First-principles data

DFT-PBEsol predicts that WO<sub>3</sub> in P4/nmm has a polycrystalline transverse sound velocity of 3.789 km s⁻¹ and a Debye temperature from elastic wave velocities of 521.7 K. Measurements on WO3 (phase not stated) find a Debye temperature of 380 K (1 to 55 K, calorimetric, heat capacity).

PBE+U predicts that Ti<sub>2</sub>Mn<sub>3</sub>O<sub>8</sub> in Cmce has a formation energy per atom of -2.6 eV/atom.

DFT-r2SCAN predicts that In<sub>2</sub>GaAlN<sub>4</sub> in Pm has a conduction-band effective mass of 0.14 m₀.

DFT-PBEsol gives Bi<sub>2</sub>CoFeO<sub>6</sub> in R3 (remark: doubtful: the gap is so narrow that the bands may be inverted) a conduction-band effective mass of 1.24 m₀.